CdScGaC₂ in #115 was studied in LDA, where its ΔEf equals 0.84 eV per atom.
Within PET-OMAD-S+D3(BJ) (machine-learned potential), ordered MgCl₁.₅Br₀.₅ in #187 is found to have a ΔEf of -1.71 eV per atom.
Within MACE-MPA-0 (machine-learned potential), Zr₂SnHfO₈ in #121 is found to have a ΔEf of -3.09 eV per atom.
Within PBE, Hf2CS2 in I4/mmm (remark: doubtful: it includes the strain energy of another functional's geometry) is found to have a ΔEf of -0.88 eV per atom.
Within PBE+rVV10L, WMo₃S₂Se₆ in #156 (remark: doubtful: it includes the strain energy of another functional's geometry) is found to have a ΔEf of -0.71 eV per atom.
MoVS₂Se₂ in #156 was studied in PBE+D3(BJ), where its ΔEf equals -0.83 eV per atom.
Within r²SCAN+rVV10, HfTiSiGe in Pmm2 (remark: doubtful: it includes the strain energy of another functional's geometry) is found to have a ΔEf of -0.47 eV per atom.
Within PBE, Sn2W2S7Se in Pm (remark: doubtful: it includes the strain energy of another functional's geometry) is found to have a ΔEf of -0.26 eV per atom.
In4GaPSb4 in Cm was studied in PBE, where its ΔEf equals -0.13 eV per atom.
Ta₅VN₆ in #189 was studied in optB86b-vdW (remark: doubtful: it includes the strain energy of another functional's geometry), where its ΔEf equals -1.34 eV per atom.
InGa3Al3N7 in Cm was studied in PBEsol, where its ΔEf equals -0.88 eV per atom.
ReSSe in #186 was studied in PBE+D3(BJ), where its ΔEf equals -0.25 eV per atom.
Sr₂TiNbO₆ in #123 was studied in SevenNet-l3i5 (machine-learned potential), where its ΔEf equals -2.96 eV per atom.
InGaAl₂N₄ in #8 was studied in LAK, where its ΔEf equals -0.93 eV per atom.
Within optB88-vdW, GeSi₂N₄ in #11 is found to have a ΔEf of -0.83 eV per atom.
Within PBEsol, Sc₂InAlN₄ in #123 is found to have a ΔEf of -1.23 eV per atom.
NbTaC2 in P-6m2 was studied in PBEsol+SOC (remark: doubtful: it includes the strain energy of another functional's geometry), where its ΔEf equals -0.42 eV per atom.
NbSi₇C₈ in #156 was studied in PET-OMAD-S (machine-learned potential), where its ΔEf equals -0.16 eV per atom.
BiNbSe₄ in #187 was studied in PBE+D3(BJ), where its ΔEf equals -0.35 eV per atom.
Ba₂MnCoO₆ in #123 was studied in PBE (remark: doubtful: it includes the strain energy of another functional's geometry), where its ΔEf equals -1.97 eV per atom.
Within PBE, LuScAlN₃ in #44 (remark: doubtful: it includes the strain energy of another functional's geometry) is found to have a ΔEf of -1.53 eV per atom.
Ti₂Ni₂AlP in #160 was studied in r2SCAN, where its ΔEf equals -0.75 eV per atom.
Within LDA, α-LiGaO2 in R-3m is found to have a ΔEf of -2.31 eV per atom.
Within PBE, SrCaRu₂O₆ in #44 (remark: doubtful: it includes the strain energy of another functional's geometry) is found to have a ΔEf of -1.74 eV per atom.